Computed values

Formula & System & Method & Remark & Band position (harmonic approximation) [1/cm] & Harmonic wavenumber ν̃ of the deuterated analogue (D instead of H) [1/cm] \\
\hline
α-cristobalite SiO2(101) with 4.9 single silanols per nm² & band of the O-H stretch of weakly hydrogen-bonded OH bonded to Hf and Si (one mode per cell) at the reacting site after the step Ge-O-H* + Hf(NMe2)4 → Ge-O-Hf(NMe2)3* + HNMe2 (earlier: GeCl4 binds at O-H and loses Cl as HCl, then H2O replaces the grafted group's Cl with OH, releasing HCl (three times)), 1.6 nm² cell & r2SCAN+rVV10 & such values missed their lab check in r2SCAN+rVV10; the product may have lower forms & 3662 & 2668 \\